Simulation summary

| Compound | Space group | Case | Method | Remark | Result |
|---|---|---|---|---|---|
| hexagonal TlCo₃S₃ | #176 | no spin | r2SCAN meta-GGA | - | ΔHf -0.22 eV per atom |
| La7InNb24O72 | P1 | - | HSE06 hybrid DFT | - | calculated bandgap energy 3.48 eV |
| V5Sn | Cmmm | - | DFT (PBEsol) | - | surface energy weighted by Wulff facet area fractions 2.22 J/m2; area fraction of the dominant facet family in the Wulff shape 34 %; ECS flatness 1.075; elongation of the equilibrium crystal shape 1.08; sphericity (Wulff construction) 0.95; 5 nm particle formation energy 0.202 eV per atom |
| trigonal Hf₂TiN₃ (101̄2) surface | #164 | slab: large | r2SCAN meta-GGA | - | r2SCAN-calculated oxygen adsorption energy ΔE_O -1.73 eV |
| niobium tin carbide MAX phase (0001) surface | #194 | - | r2SCAN meta-GGA | - | surface energy 1.65 J/m2 |
| monoclinic Rh₈Sb₂₃ | #6 | no spin | r2SCAN meta-GGA | - | ΔHf -0.35 eV per atom |
| hexagonal Mg₄NiRh (202̄3) surface | #180 | no spin | r2SCAN+rVV10 | - | work function φ 3.78 eV |
| monoclinic Na₂PO₃ (110) surface | #12 | - | r2SCAN meta-GGA | - | ionisation energy 5.20 eV |
| orthorhombic gallium tantalate | #30 | - | r2SCAN meta-GGA | - | crystallographic density Dx 8.19 g/cm³; E_hull (compound itself excluded from the hull) 27 meV per atom; E_coh 6.35 eV per atom |
| tetragonal CsTaN₂ (101) surface | #122 | - | r2SCAN+rVV10 | may be polar | surface energy 1.51 J/m2 |
| tetragonal Hg₃BeS₄ (102) surface | #121 | - | r2SCAN meta-GGA | - | surface energy 0.29 J/m2 |
| cubic Sc₃GaN (110) surface | #221 | - | r2SCAN meta-GGA | - | work function φ 2.69 eV |